Simulation summary

crystal & space group & system & method & remark & result \\
\hline
amorphous InGaZnO4 with a low mass density of 5.24 g cm⁻³ & - & In atom (bonded to 5 O; 3.96 Å from the defect) at an O vacancy holding one H (charge -1; as H on metal; the missing O was bonded to 1 In, 1 Ga and 1 Zn; nearest metals In at 1.5 Å, Ga at 1.7 Å, Zn at 1.9 Å, Zn at 3.4 Å and Zn at 3.4 Å) & LAK on r2SCAN geometries & such values missed their lab check, which had only other elements; a learned potential made the glass; metals trap two of the electrons, and in HSE06 such forms are almost never as stable as charge +1 & quadrupole coupling C_Q of ¹¹⁵In -162 MHz \\
Ru & P63/mmc, #194 & free-standing [2-1-10] NW (diameter 1.21 nm), 23 atoms per unit cell, T = 300 K, transport along the wire axis, projected onto atomic spheres & r2SCAN & magnetic here, unlike the bulk, perhaps spuriously; functionals differ widely on its moments; its moments gain little, and may vanish with more k-points & share of the ballistic conductance (on the undercoordinated atoms) 67.0 % \\
quartz (SiO2) & P3221, #154 & point defect Ir_i, net spin moment: 1 μB for charge 0, 0 μB for charge -1 & HISS & such barriers missed their lab check, and real ones can be far lower & classical capture barrier from the configuration-coordinate curves (electron capture at charge 0) 0.90 eV; Marcus capture barrier (electron capture at charge 0) 0.37 eV \\
a free-standing (011) film of 8 cation layers cut from polar orthorhombic (Pca21) HfO2 & - & polar axis c, with 1 H2O taken up on each face per 37 Å² cell & PBEsol on r2SCAN+rVV10 geometries & the same calculation in r2SCAN+rVV10 missed its lab check; includes the effect of the field from its faces' net charge; rough, as the bare film leaves this phase & energy change from the bare film (per H2O taken up, negative if favorable) -0.969 eV \\